Computed values

Compound  Space group  Functional  Remark  Result
GaAl2(PO4)3  C2, No. 5  G0W0 with the Bethe-Salpeter equation (from r2SCAN)  -  G0W0-BSE energy of the first direct exciton 7.89 eV; theoretical E_b of the optical-gap exciton 1.34 eV
Li2CaSiO4  I-42m  G0W0 with the Bethe-Salpeter equation (from r2SCAN)  -  G0W0-BSE energy of the first direct exciton 8.26 eV; theoretical E_b of the optical-gap exciton 0.82 eV
rocksalt CaPo  -  G0W0 with the Wannier-Mott model (from r2SCAN)  with the binding by the Wannier-Mott model  G0W0-BSE energy of the first direct exciton 3.04 eV
MgB2O4  I-4, No. 82  G0W0 with the Bethe-Salpeter equation (from r2SCAN)  -  G0W0-BSE energy of the first direct exciton 9.81 eV; theoretical E_b of the optical-gap exciton 0.66 eV
NaGeSbTe3  P3m1, No. 156  G0W0 with the Wannier-Mott model (from r2SCAN)  with the binding by the Wannier-Mott model  G0W0-BSE energy of the first direct exciton 1.41 eV